Computed values

At the DFT (r2SCAN) level, a neutral germanium vacancy in tetragonal B2 Ge1 Ir5 Mg2 [P4/mbm] (Ge-rich) shows a formation energy before relaxation of 1.91 eV and a total moment difference (final − initial) of 0.0 μ_B.

At the DFT (r2SCAN) level, an isolated Y solute atom in tetragonal Ag2 Ca1 Ge2 [I4/mmm] (remark: it replaces Ca) shows a ΔH_soln (at solute saturation) of 0.08 eV and a solute-induced volume change of -3.6 Å³ per solute atom.

According to DFT (r2SCAN), the random-alloy phase of ZnO1−xTex (x = 0.067) [F-43m] has an alloy formation energy relative to the end members of 75.2 meV/atom, an Ω (regular solution model) of 2.417 eV per shared site, a mass density of 5.89 g/cm3 and a deviation from Vegard's law, (V − V_Vegard)/V_Vegard of -0.8 %.

According to DFT (r2SCAN), a (100) slab of orthorhombic Ge1 Ni1 Tm1 [Pnma] (top layer Tm, then NiGe) has a change in distance of the outermost Tm atoms from the slab midplane on relaxation of -0.24 Å.